Computed values

| Crystal | System | Method | Remark | Result |
|---|---|---|---|---|
| amorphous InGaZnO4 | O atom (bonded to 3 In and 1 Ga at 1.95 to 2.34 Å), defect-free, quenched sample 4 | LAK on r2SCAN geometries | such values missed their lab check; a learned potential made the glass | oxygen-17 quadrupolar coupling C_Q 1.76 MHz |
| amorphous In-Ga-Zn oxide (In:Ga:Zn = 2:2:1) | O atom (bonded to 1 In and 2 Ga at 1.80 to 2.17 Å) (the lower in coupling of 2 such), defect-free, quenched sample 3 | LAK on r2SCAN geometries | such values missed their lab check; a learned potential made the glass; the sign means little, as η is near 1 | oxygen-17 quadrupolar coupling C_Q -4.09 MHz |
| amorphous In-Ga-Zn-O (In:Ga:Zn = 3:1:1) | O atom (bonded to 4 In; 2.66 Å from the defect) at interstitial H (charge -1; as H on metal; nearest metals In at 1.8 Å, In at 2.2 Å, Ga at 2.6 Å, In at 2.8 Å and In at 3.4 Å) | DFT (r2SCAN) | such values missed their lab check; a learned potential made the glass; usually not the lowest form at this charge; includes a lasting rearrangement of the glass | oxygen-17 quadrupolar coupling C_Q 3.26 MHz; quadrupolar asymmetry parameter ηQ 0.44 |